Simulation summary

With PET-OMat-S (machine-learned potential), we obtain for Ca3N3V (space group Cmcm) a mean lattice thermal conductivity at 300 K of 7.622 W/(m K) and a mean lattice thermal conductivity at 300 K with a single isotope of each element of 7.696 W/(m K).
With DFT-r2SCAN, we obtain for hexagonal dilithium peroxide a mean lattice thermal conductivity at 300 K of 7.817 W/(m K), a lattice thermal conductivity across the c axis at 300 K of 8.399 W/(m K), a lattice thermal conductivity along the c axis at 300 K of 6.654 W/(m K) and a mean lattice thermal conductivity at 300 K with a single isotope of each element of 7.902 W/(m K).